Computed values

MgSn2Se3 in P-3m1; TASK; calculated Eg (direct) 0.690 eV
AgCuGa2O4 in P-6m2, at 1.5 GPa; RS-DDH; calculated Eg (direct) 3.309 eV
BaSrCa2P2O in I4mm; HISS; calculated Eg (direct) 1.771 eV
Bi2VSbO8 in I-4; hybrid DFT (HSE06); calculated Eg (direct) 3.727 eV
K3ScNb2O8 in P-3m1, on the lattice of K3LuNb2O8; AM05; calculated Eg (direct) 3.968 eV
InGa2Te2Se in Cm, (001) plane strained biaxially by -1.5%; HSE06+D3(BJ); calculated Eg (direct) 1.854 eV
SiSe2 in Ibam, at 4 GPa; TASK; calculated Eg (direct) 2.941 eV
Cd3HgS4 in P-43m; GAM; calculated Eg (direct) 0.896 eV
Ga2AlP3 in Cmc21; HISS; calculated Eg (direct) 2.895 eV
LuMgNO in P4/mmm, ε_biax = +3% in the (110) plane, all other strains zero; rSCAN; calculated Eg (direct) 1.427 eV
CsK3Cl4 in Cmmm; M11; calculated Eg (direct) 10.57 eV
FrCs3I4 in Cmmm; DD-RSH-CAM; calculated Eg (direct) 6.496 eV